First-principles data

Cu₂Na₂Te₄U (space group #12) was studied in HSE06, where its theoretical least direct gap equals 1.05 eV.
CrNi₄Pt₇ (space group #2) was studied in r2SCAN, where its nearest neighbours (Ni–Pt) equals 2.60 Å and its nearest neighbours (Cr–Pt) equals 2.65 Å.
RhSrZn₂ (space group #63) was studied in r2SCAN, where its reflectance (450 nm) equals 56 %, its reflectance (550 nm) equals 60 %, its reflectance (633 nm) equals 59 % and its reflectance (650 nm) equals 59 %.
Within r²SCAN+rVV10, K₃PbPu₃S₈ (space group #166) is found to have a volume of 28 Å³ per atom.